DFT results

| Compound | Symmetry | System | Functional | ΔE$_{sub}$ [eV] |
|---|---|---|---|---|
| Cs$_{2}$Rb$_{2}$OBr$_{2}$ | I4/mmm | F replacing O (F$_{O}$), 1 in every 5 substituted | PBEsol | -1.79 |
| Ra2CdBi2 | C2/c | Zn substituting for Cd, 1 in 6 | PET-MAD-S 1.6 (machine-learned potential) | 0.29 |